At the DFT (LDA) level, SnCuO<sub>2</sub> [P4mm] (remark: doubtful: it relaxed to a cell whose proportions differ from the given one's by over 8%) shows a ΔH<sub>f</sub> of -1.02 eV per atom.
At the DFT-PBE level, Co<sub>4</sub>B<sub>3</sub> [C2/c] (+3% biaxial strain in the (100) plane, other dimensions held) shows a net magnetization of 0.22 μ_B/atom.
At the DFT-PBEsol level, B<sub>3</sub>Sb<sub>2</sub>As [Imm2] (+1.5% biaxial strain in the (001) plane) shows a directionally averaged hole effective mass (harmonic mean) of 0.218 m_0, an E<sub>strain</sub> of 5.275 meV atom⁻¹ and an average in-plane stress (σ<sub>xx</sub> + σ<sub>yy</sub>)/2 (tensile > 0) of 3.388 GPa.
According to DFT (LDA), MoTi [Pm-3m] has an average DOS within approximately ±0.2 eV of the Fermi level of 1.741 states/eV per atom and a Fermi velocity averaged over the Fermi surface of 4.167 10⁵ m/s.
According to DFT-PBE, Mn3Ir3Sn2 [P4mm] has a mean atomic volume of 15.8 Å^3/atom.
According to DFT-PBEsol, CoLi<sub>2</sub>GeO<sub>4</sub> [P2/m] (+1% uniaxial strain along [010]) has a mean atomic volume of 8.9 Å^3/atom.
According to DFT-PBEsol, YSc2GaN4 [I4/mmm] has a ΔH<sub>f</sub> of -1.42 eV per atom.
At the DFT (LDA) level, Al<sub>3</sub>P<sub>2</sub>As [I-4m2] (on the lattice of Ga3P2As) shows an average nearest-neighbour interatomic distance of 2.358 Å and a mean bond length between the Al site and its 4 nearest neighbours of 2.367 Å.
At the DFT-PBE level, Ba<sub>2</sub>Ag<sub>2</sub>PBi [P-6m2] (+1.5% biaxial strain in the (11-20) plane, other dimensions held) (remark: doubtful) shows an average DOS within approximately ±0.2 eV of the Fermi level of 0.081 states/eV per atom.
At the MACE-MPA-0 (machine-learned potential) level, TaSi<sub>3</sub>Ge<sub>4</sub> [P-4m2] shows a mean atomic volume of 22.3 Å^3/atom.
According to rVV10, Ni<sub>2</sub>PtCo<sub>3</sub>Fe<sub>2</sub> [Pmmm] has a net magnetization of 1.45 μ_B/atom.
At the MACE-MPA-0+D3(BJ) (machine-learned potential) level, α-copper indium selenide (-1% uniaxial strain along [001]) shows an E<sub>strain</sub> of 0.224 meV atom⁻¹ and a uniaxial stress σ (positive in tension) of -0.290 GPa.
At the HSE06@PBE level, alpha-lithium aluminium oxide (+1% biaxial strain in the (0001) plane, other dimensions held) shows a theoretical smallest valence-to-conduction band gap at the same k-point of 8.156 eV.
According to SevenNet-l3i5 (machine-learned potential), NaBrF [I4/mmm] has a lowest zone-center optical phonon frequency (negative if imaginary) of 53.79 1/cm.
At the WC level, TiGeO<sub>4</sub> [F-43m] shows a theoretical electronic band gap of 4.25 eV.
According to DFT-PBE, Al<sub>2</sub>Sc<sub>3</sub>YN<sub>6</sub> [Cm] (-1% uniaxial strain along [001]) has a unit cell dimension a of 13.47 Å, a unit-cell edge length b of 3.232 Å, a c-axis lattice parameter of 6.509 Å, a density ρ of 4.367 g/cc, an average nearest-neighbour interatomic distance of 2.065 Å and a minimum first-shell coordination distance d<sub>min</sub> of Sc of 2.048 Å.